First-principles data

Within hybrid DFT (HSE06), a substitutional nitrogen impurity at the oxygen site (site 1 of 3) in lanthanum disilicate (La2Si2O7) (C2/m, no. 12) (1 in 21) (remark: doubtful) is found to have a calculated largest Eg near the Fermi energy of 2.851 eV.

Within HISS, Lu substituting for Y (6-fold site) in Y3RuO7 (C2221) (1 in 12) (remark: not the ground state) is found to have a calculated largest Eg near the Fermi energy of 2.895 eV, a calculated electronic gap between occupied and empty levels of 2.895 eV, a total spin magnetic moment of the cell of 12 μ_B and a max. atomic spin moment ms of 1.966 μ_B.

The (100) surface of GdTe2 (P4/nmm) (6.6 Å film) was studied in hybrid DFT (HSE06) (remark: doubtful: it includes the strain energy of another functional's geometry), where its E_surf equals 0.67 J/m2.

Within DFT (r2SCAN), a substitutional cobalt impurity at the aluminum site (next to 8 Al and 4 Ti) in HfGa2-type Al2Ti (1 in 16) is found to have a DOS near EF (about ±0.4 eV) of 0.495 states/eV per atom.